Calculated properties

Task: estimate the r²SCAN result for LiSr2PdH6 [P4/mmm] (no spin).
Answer: density 4.34 g/cm³, cohesive energy 2.89 eV/atom and states at Fermi level 0.165 per eV per atom

Q: What does r²SCAN+rVV10 give for tetragonal Cs<sub>2</sub>SrI<sub>2</sub>Cl<sub>2</sub> [I4/mmm]?
A: The density is 3.73 g/cm³, the energy above competing phases is 22 meV/atom and the cohesive energy is 3.55 eV/atom.

Task: estimate the r²SCAN result for hexagonal LiTcRu<sub>2</sub>Rh<sub>2</sub> [P-6m2].
Answer: density 10.40 g/cm³, cohesive energy 5.27 eV/atom and states at Fermi level 0.90 per eV per atom

Q: What does r²SCAN give for FeNb3N3 [Pmma]?
A: The density is 7.72 g/cm³, the energy above competing phases is 337 meV/atom, the cohesive energy is 6.29 eV/atom and the states at Fermi level is 0.41 per eV per atom.

Task: estimate the r²SCAN result for orthorhombic TlTaWO<sub>6</sub> [Imma].
Answer: density 7.96 g/cm³, energy above competing phases 19 meV/atom and cohesive energy 6.33 eV/atom

Task: estimate the r²SCAN result for monoclinic LaCuSe<sub>2</sub> [P2<sub>1</sub>/c].
Answer: density 6.40 g/cm³, energy above competing phases -17 meV/atom and cohesive energy 4.76 eV/atom
As measured, it has a density of 6.65 g/cm³ (monoclinic, X-ray).

Task: estimate the r²SCAN result for tetragonal Ba<sub>2</sub>La<sub>3</sub>P<sub>3</sub>H<sub>4</sub> [I4/mmm].
Answer: density 4.57 g/cm³ and cohesive energy 4.15 eV/atom

Q: What does rev-vdW-DF2 give for Pb2GeBr6 [P-31m]?
A: The density is 5.31 g/cm³ and the energy above competing phases is 23 meV/atom.

Task: estimate the r²SCAN+rVV10 result for CdSO4·H2O [P21/c, No. 14].
Answer: density 3.97 g/cm³, energy above competing phases -16 meV/atom and cohesive energy 4.02 eV/atom
In experiments on it, the density is 3.79 g/cm³ (293 K).

Task: estimate the r²SCAN result for ilmenite-type TiSnO<sub>3</sub> [R-3].
Answer: density 4.43 g/cm³ and cohesive energy 5.84 eV/atom

Q: What does r²SCAN give for orthorhombic CaZnNBr [Cmcm]?
A: The density is 3.80 g/cm³, the energy above competing phases is -9 meV/atom and the cohesive energy is 3.64 eV/atom.

Task: estimate the r²SCAN result for AcAu2Si2 [I4/mmm].
Answer: density 10.70 g/cm³, energy above competing phases 79 meV/atom, cohesive energy 4.50 eV/atom and states at Fermi level 0.33 per eV per atom

Task: estimate the PBEsol result for monoclinic Be<sub>2</sub>Al<sub>2</sub>S<sub>5</sub> [C2].
Answer: density 2.40 g/cm³

Q: What does r²SCAN+rVV10 give for trigonal ZrIBr [P-3m1]?
A: The density is 5.93 g/cm³, the energy above competing phases is 39 meV/atom and the cohesive energy is 4.21 eV/atom.

Q: What does r²SCAN give for tetragonal LiCa<sub>3</sub>Al<sub>8</sub> [P-4m2]?
A: The density is 2.31 g/cm³, the energy above competing phases is 26 meV/atom, the cohesive energy is 3.32 eV/atom and the states at Fermi level is 0.52 per eV per atom.

Q: What does r²SCAN+rVV10 give for monoclinic Zn(NH<sub>3</sub>)CN<sub>2</sub> [Cc]?
A: The density is 2.21 g/cm³ and the cohesive energy is 4.10 eV/atom.

Task: estimate the r²SCAN+rVV10 result for monoclinic KVO<sub>2</sub>F<sub>2</sub> [P2<sub>1</sub>] (NSP calculation).
Answer: density 3.02 g/cm³ and cohesive energy 5.10 eV/atom

Task: estimate the r²SCAN+rVV10 result for monoclinic PdCl<sub>2</sub> [C2/c].
Answer: density 4.28 g/cm³, energy above competing phases 31 meV/atom and cohesive energy 3.04 eV/atom
Experiment gives PdCl2 (orthorhombic, Pnnm) a density of 4 g/cm³ (291 K). Experiment gives PdCl2 (phase not stated) a cohesive energy of 2.83 eV per atom (heats of formation).

Task: estimate the r²SCAN result for rhombohedral PbP [R3m].
Answer: density 6.85 g/cm³, energy above competing phases 336 meV/atom, cohesive energy 2.81 eV/atom and states at Fermi level 0.18 per eV per atom

Q: What does r²SCAN+rVV10 give for triclinic Hg<sub>3</sub>Ta<sub>2</sub>O<sub>2</sub>F<sub>8</sub> [P1]?
A: The density is 7.82 g/cm³ and the cohesive energy is 4.76 eV/atom.

Task: estimate the r²SCAN result for InTa(PO4)2 [C2/c].
Answer: density 3.97 g/cm³ and cohesive energy 5.76 eV/atom

Task: estimate the r²SCAN+rVV10 result for trigonal SrZn<sub>2</sub>N<sub>2</sub> [P-3m1].
Answer: density 6.17 g/cm³, energy above competing phases -20 meV/atom and cohesive energy 3.47 eV/atom

Task: estimate the r²SCAN+rVV10 result for Rb3TaO4 [P213].
Answer: density 4.90 g/cm³, energy above competing phases 17 meV/atom and cohesive energy 5.21 eV/atom

Task: estimate the r²SCAN+rVV10 result for monoclinic Cu<sub>2</sub>ZnSiS<sub>4</sub> [Pc].
Answer: density 4.08 g/cm³, energy above competing phases -18 meV/atom and cohesive energy 4.06 eV/atom
In experiments on Cu2ZnSiS4 (α, orthorhombic), the density is 3.964 g/cm³ (X-ray density).

Q: What does r²SCAN give for orthorhombic BaMo<sub>2</sub>P<sub>2</sub> [Immm]?
A: The density is 6.24 g/cm³, the energy above competing phases is 12 meV/atom, the cohesive energy is 4.80 eV/atom and the states at Fermi level is 0.28 per eV per atom.

Task: estimate the r²SCAN result for tetragonal PtTl<sub>2</sub> [I4/mcm].
Answer: density 14.80 g/cm³, energy above competing phases 25 meV/atom, cohesive energy 3.39 eV/atom and states at Fermi level 0.36 per eV per atom

Task: estimate the r²SCAN+rVV10 result for hexagonal SrCuAs [P6<sub>3</sub>/mmc].
Answer: density 5.69 g/cm³ and cohesive energy 3.99 eV/atom

Q: What does r²SCAN give for ThW2O8 [P-3m1]?
A: The density is 6.52 g/cm³, the energy above competing phases is 62 meV/atom and the cohesive energy is 6.82 eV/atom.

Q: What does r²SCAN give for cubic LiYZnAl [F-43m]?
A: The density is 3.97 g/cm³, the energy above competing phases is 137 meV/atom, the cohesive energy is 2.94 eV/atom and the states at Fermi level is 0.37 per eV per atom.

Q: What does r²SCAN+rVV10 give for chalcopyrite CuBS<sub>2</sub>?
A: The density is 4.12 g/cm³, the energy above competing phases is -23 meV/atom and the cohesive energy is 4.61 eV/atom.

Q: What does PBEsol give for tetragonal KNa(N<sub>3</sub>)<sub>2</sub> [P4/mcc]?
A: The density is 2.12 g/cm³.

Task: estimate the r²SCAN+rVV10 result for orthorhombic SrZnSnSe<sub>4</sub> [Ama2].
Answer: density 5.03 g/cm³, energy above competing phases 14 meV/atom and cohesive energy 3.65 eV/atom
Measurements on SrZnSnSe4 (orthorhombic) find a density of 5.009 g/cm³ (X-ray density).